Within DFT (r2SCAN), S3Se3VZr2 (P1) is found to have a net magnetic moment μ of 0.11 μB/atom.